DFT results

At the PBEsol on r2SCAN geometries level, amorphous Ru70Ta30 with one added Na atom (inserted into the largest voids, then relaxed, average over sites) (remark: not checked against measurements; a learned potential made the glass) shows a solution energy with bulk sodium as the reference state of 2.75 eV.
According to ωB97M-V//ωB97X-D3(BJ), gaseous Mo(CH3)Br3 has a multiplicity of the electronic ground state of 3.
According to PBEsol, the band of the bend of OH bonded to Hf and Si (the lower in wavenumber of 2 such; one mode per cell) at the reacting site before the step Hf-O-H* + GaMe3 → Hf-O-GaMe2* + CH4 (earlier: HfCl4 binds at O-H and loses Cl as HCl, then H2O replaces the grafted group's Cl with OH, releasing HCl (three times)) on OH-terminated α-cristobalite SiO2(101) with 4.9 single Si-OH groups per nm² (cell area 1.6 nm²) (remark: not checked against measurements; less sure, as it couples to atoms that were held) has a surface-normal component of the infrared intensity per cell of 24 km/mol.
At the LDA on r2SCAN+rVV10 geometries level, a short-circuited TiN(111)/Hf0.5Zr0.5O2(001)/TiN(111) capacitor with a polar Pca2_1 film and Ti-terminated electrodes (10-cation-layer ordered-alloy film, NaCl-type TiN coherently strained to it, single domain, atomically abrupt interfaces, cubic fluorite as the polarization reference) (remark: the same calculation in r2SCAN+rVV10 missed its lab check; includes any change in the interface's bonding) shows an n-type Schottky barrier for P away from the electrode relative to P toward it of 0.37 eV.
At the harmonic transition-state theory on RPBE//rev-vdW-DF2 level, the reaction AlCpI2* → AlCpI* + I* on Al/Rh-terminated RhAl(110) (remark: an adsorbate's ring lies on the surface, and has nearly left its metal) shows a log10 of the forward rate constant in s⁻¹ at 200 °C of 11.2, a log10 of the forward rate constant in s⁻¹ at 300 °C of 11.4, a log10 of the forward rate constant in s⁻¹ at 400 °C of 11.6 and a base-10 logarithm of the per-site reverse rate constant in s⁻¹ at 300 °C and unit coverages of 4.4.
At the PBEsol level, rutile TiO2 with 1 P for Ti and 1 N for O in 16 formula units (lowest arrangement found, stress-free, space group Cm, the ideal rutile cell's axes a ≤ b, single domain at 0 K and fixed strain) (remark: the same calculation in r2SCAN+rVV10 missed its lab check; the rutile cell is partly reconstructed; the rutile cell can't hold a distortion that may lower it; the cell is polar, so this may be a frozen ferroelectric's response; undoped rutile TiO2 comes out much too soft) shows a mean static relative permittivity of 117, a static dielectric constant along a of 73.0, a static relative permittivity along the b axis of 80.7 and a static dielectric tensor component ε_cc of 199.
At the harmonic transition-state theory on r2SCAN+rVV10//rev-vdW-DF2 level, the reaction Si2Cl6* → 2 SiCl3* on Si-terminated PtSi(011) (axes b < a < c) precovered with 15.8 Si per nm² (surface cell area 1.58 nm²) (remark: the same calculation in rev-vdW-DF2 missed its lab check on clean surfaces' barriers; the search may have missed a lower arrangement of the layer; DFT didn't follow the whole path; may be too fast, as any rise to the separated fragments isn't counted) shows a log10 of the forward rate constant in s⁻¹ at 200 °C of 3.4, a log10 of the forward rate constant in s⁻¹ at 300 °C of 5.0, a log10 of the forward rate constant in s⁻¹ at 400 °C of 6.1 and a common logarithm of the reaction probability per molecule striking the surface from the gas at 300 °C of -7.1.
According to HSE06 on r2SCAN+rVV10 geometries, AlN (wurtzite), Ca content 8.33% and Zr content 8.33% of cation sites ((0001) thin film, in-plane biaxial strain +1%, one Al40Ca4Zr4N48 quasirandom supercell, homogeneous ferroelectric switching along the path through the planar h-BN-like configuration) has a calculated bandgap (at the transition state) of 2.6 eV.